Simulation summary

CuIr2P2Br (No. 139), face: (0 0 1) / r2SCAN (remark: with most of the surface rearranged) / Wulff-averaged surface energy 0.35 J m⁻² / Wulff area fraction of the main facet family 67 % / flatness of the equilibrium crystal shape 6.69 / elongation of the Wulff polyhedron 1 / sphericity Ψ of the equilibrium particle shape 0.55 / formation energy ΔEf for a 5 nm crystallite -0.390 eV per atom
Ti6TlB11 (R-3m) / PBEsol / Wulff-averaged surface energy 0.85 J m⁻² / Wulff area fraction of the main facet family 84 % / flatness of the equilibrium crystal shape 10.72 / elongation of the Wulff polyhedron 1
LaReO4(CO3) (Iba2) / r2SCAN+rVV10 / Wulff-averaged surface energy 0.38 J m⁻² / Wulff area fraction of the main facet family 38 % / flatness of the equilibrium crystal shape 1.73
TlNi14Nb4Sb2 (No. 139) / r2SCAN / Wulff-averaged surface energy 0.65 J m⁻² / Wulff area fraction of the main facet family 76 % / flatness of the equilibrium crystal shape 6.52 / elongation of the Wulff polyhedron 1 / sphericity Ψ of the equilibrium particle shape 0.55 / formation energy ΔEf for a 5 nm crystallite -0.096 eV per atom
Ba5Sc2Nb14O23F2 (I4/mmm) / r2SCAN / Wulff-averaged surface energy 0.65 J m⁻² / Wulff area fraction of the main facet family 67 % / flatness of the equilibrium crystal shape 4.1 / elongation of the Wulff polyhedron 1 / sphericity Ψ of the equilibrium particle shape 0.64 / formation energy ΔEf for a 5 nm crystallite -2.709 eV per atom
AgInTe2 (P-4m2), face: (0 0 1) / r2SCAN+rVV10 / Wulff-averaged surface energy 0.38 J m⁻² / flatness of the equilibrium crystal shape 1.46 / elongation of the Wulff polyhedron 1 / sphericity Ψ of the equilibrium particle shape 0.90 / formation energy ΔEf for a 5 nm crystallite -0.209 eV per atom / area fraction of {001} facets in the Wulff shape 19 %
Sc5O4N2 (No. 164) / r2SCAN / Wulff-averaged surface energy 0.55 J m⁻² / Wulff area fraction of the main facet family 71 % / flatness of the equilibrium crystal shape 5.34 / elongation of the Wulff polyhedron 1 / sphericity Ψ of the equilibrium particle shape 0.58 / formation energy ΔEf for a 5 nm crystallite -3.008 eV per atom
GaCsO2 (No. 122), face: (0 0 1) / r2SCAN+rVV10 / Wulff-averaged surface energy 0.95 J m⁻² / Wulff area fraction of the main facet family 54 % / flatness of the equilibrium crystal shape 1 / elongation of the Wulff polyhedron 1.05 / sphericity Ψ of the equilibrium particle shape 0.94 / formation energy ΔEf for a 5 nm crystallite -1.919 eV per atom
W6GaKTe6 (No. 174) / r2SCAN / Wulff-averaged surface energy 0.16 J m⁻² / Wulff area fraction of the main facet family 93 % / flatness of the equilibrium crystal shape 1 / elongation of the Wulff polyhedron 8.46 / sphericity Ψ of the equilibrium particle shape 0.61 / formation energy ΔEf for a 5 nm crystallite -0.157 eV per atom
AlF3 (No. 148), face: (0 0 1) / r2SCAN / Wulff-averaged surface energy 0.63 J m⁻² / Wulff area fraction of the main facet family 61 % / flatness of the equilibrium crystal shape 1 / elongation of the Wulff polyhedron 1.13 / sphericity Ψ of the equilibrium particle shape 0.91 / formation energy ΔEf for a 5 nm crystallite -3.668 eV per atom
CrTl2NaF6 (No. 225) / r2SCAN+U / Wulff-averaged surface energy 0.40 J m⁻² / Wulff area fraction of the main facet family 62 % / flatness of the equilibrium crystal shape 1 / elongation of the Wulff polyhedron 1 / sphericity Ψ of the equilibrium particle shape 0.95 / formation energy ΔEf for a 5 nm crystallite -2.635 eV per atom
GeB3O6 (No. 205) / r2SCAN (remark: with most of the surface rearranged) / Wulff-averaged surface energy 0.33 J m⁻² / Wulff area fraction of the main facet family 100 % / flatness of the equilibrium crystal shape 1 / elongation of the Wulff polyhedron 1 / sphericity Ψ of the equilibrium particle shape 0.85 / formation energy ΔEf for a 5 nm crystallite -2.239 eV per atom
In (No. 187) / r2SCAN+rVV10 (remark: with most of the surface rearranged) / Wulff-averaged surface energy 0.52 J m⁻² / flatness of the equilibrium crystal shape 1.02 / elongation of the Wulff polyhedron 1 / sphericity Ψ of the equilibrium particle shape 0.98 / formation energy ΔEf for a 5 nm crystallite 0.123 eV per atom [lab value: In (I4/mmm): mean surface energy = 0.63 J/m² (generally measured just below melting point)]
Ga3Yb (No. 194) / r2SCAN / Wulff-averaged surface energy 0.98 J m⁻² / Wulff area fraction of the main facet family 45 % / flatness of the equilibrium crystal shape 1 / elongation of the Wulff polyhedron 1 / sphericity Ψ of the equilibrium particle shape 0.96 / formation energy ΔEf for a 5 nm crystallite -0.343 eV per atom
CuInSe2 (P4/m) / r2SCAN+rVV10 / Wulff-averaged surface energy 0.35 J m⁻² / Wulff area fraction of the main facet family 44 % / flatness of the equilibrium crystal shape 1 / elongation of the Wulff polyhedron 1.65 / sphericity Ψ of the equilibrium particle shape 0.88 / formation energy ΔEf for a 5 nm crystallite -0.356 eV per atom
layered perovskite Nb2Sr2O7 (No. 36) / r2SCAN / Wulff-averaged surface energy 0.78 J m⁻² / flatness of the equilibrium crystal shape 1.8
CsTi24Ta6Ga9C18O6 (P-62m) / r2SCAN / Wulff-averaged surface energy 0.63 J m⁻² / Wulff area fraction of the main facet family 76 % / flatness of the equilibrium crystal shape 5.82 / elongation of the Wulff polyhedron 1 / sphericity Ψ of the equilibrium particle shape 0.56 / formation energy ΔEf for a 5 nm crystallite -1.091 eV per atom
RuPrSi (No. 129), face: (0 0 1) / r2SCAN / Wulff-averaged surface energy 0.99 J m⁻² / Wulff area fraction of the main facet family 53 % / flatness of the equilibrium crystal shape 2.78 / elongation of the Wulff polyhedron 1 / sphericity Ψ of the equilibrium particle shape 0.79 / formation energy ΔEf for a 5 nm crystallite -0.618 eV per atom
HgCoVTi (No. 129) / r2SCAN / Wulff-averaged surface energy 1.14 J m⁻² / Wulff area fraction of the main facet family 52 % / flatness of the equilibrium crystal shape 2.2 / elongation of the Wulff polyhedron 1 / sphericity Ψ of the equilibrium particle shape 0.82 / formation energy ΔEf for a 5 nm crystallite 0.054 eV per atom
Sc5GeNb18S36 (No. 149) / r2SCAN+rVV10 / Wulff-averaged surface energy 0.65 J m⁻² / Wulff area fraction of the main facet family 73 % / flatness of the equilibrium crystal shape 5.11 / elongation of the Wulff polyhedron 1 / sphericity Ψ of the equilibrium particle shape 0.61 / formation energy ΔEf for a 5 nm crystallite -1.398 eV per atom
AlO2H (No. 62) / r2SCAN / Wulff-averaged surface energy 0.79 J m⁻² / Wulff area fraction of the main facet family 73 % / flatness of the equilibrium crystal shape 1.03 / elongation of the Wulff polyhedron 2.42 / sphericity Ψ of the equilibrium particle shape 0.80 / formation energy ΔEf for a 5 nm crystallite -2.405 eV per atom [lab value: AlO2H (boehmite, Cmcm): mean surface energy = 0.5 J/m² (surface enthalpy)]
Bi2Ta16HfK (No. 99) / r2SCAN+rVV10 / Wulff-averaged surface energy 0.71 J m⁻² / Wulff area fraction of the main facet family 78 % / flatness of the equilibrium crystal shape 6.55 / elongation of the Wulff polyhedron 1 / sphericity Ψ of the equilibrium particle shape 0.54 / formation energy ΔEf for a 5 nm crystallite 0.162 eV per atom
HgSe (No. 15) / r2SCAN+rVV10 / Wulff-averaged surface energy 0.29 J m⁻² / flatness of the equilibrium crystal shape 1.07 / elongation of the Wulff polyhedron 1.13 / formation energy ΔEf for a 5 nm crystallite -0.149 eV per atom
Ba2CaMoO6 (Fm-3m) / r2SCAN (remark: with most of the surface rearranged) / Wulff-averaged surface energy 0.99 J m⁻² / flatness of the equilibrium crystal shape 1 / elongation of the Wulff polyhedron 1 / sphericity Ψ of the equilibrium particle shape 0.96 / formation energy ΔEf for a 5 nm crystallite -2.834 eV per atom